Calculations on NaTiSe₂ (space group R3̄m) (at the lattice parameters of NaTiS₂) with LAK yield a density of states within about 0.2 eV of the Fermi level of 0.536 states/eV per atom and a mean Fermi velocity of 3.593 10⁵ m/s. Calculations on D022 vanadium trialuminide (under biaxial strain of +3% in the (001) plane) with r2SCAN (remark: doubtful) yield a density of states within about 0.2 eV of the Fermi level of 0.175 states/eV per atom. With r2SCAN, we obtain for NiCu2Al (space group F-43m) a density of states within about 0.2 eV of the Fermi level of 0.382 states/eV per atom, a mean Fermi velocity of 8.480 10⁵ m/s, a shear modulus (Hill average) of 45.59 GPa, a Young's modulus (Hill average) of 125.5 GPa, an elastic constant C11 of 175.8 GPa and an elastic constant C12 of 164.8 GPa. With PBEsol, we obtain for CdPb₂S₂Se (space group I4/mmm) (at the lattice parameters of MgPb₂S₂Se) a density of states within about 0.2 eV of the Fermi level of 0.032 states/eV per atom. With WC, we obtain for HfWC (space group P3m1) a density of states within about 0.2 eV of the Fermi level of 0.355 states/eV per atom and a mean Fermi velocity of 2.270 10⁵ m/s. With PBEsol, we obtain for hcp rhenium a density of states within about 0.2 eV of the Fermi level of 0.783 states/eV per atom, a mean Fermi velocity of 5.164 10⁵ m/s, a Drude plasma energy (mean over directions) of 7.720 eV, a Drude plasma energy (in the basal plane) of 7.096 eV, a Drude plasma energy (along c) of 8.837 eV and a resistivity times mean free path, ρλ (mean over directions) of 5.833 10⁻¹⁶ Ω m². With LDA, we obtain for TiNbN (space group P3m1) a density of states within about 0.2 eV of the Fermi level of 0.339 states/eV per atom and a mean Fermi velocity of 2.808 10⁵ m/s. With r2SCAN, we obtain for gamma-CuTi-type ZrAg a density of states within about 0.2 eV of the Fermi level of 0.542 states/eV per atom and a mean Fermi velocity of 5.065 10⁵ m/s.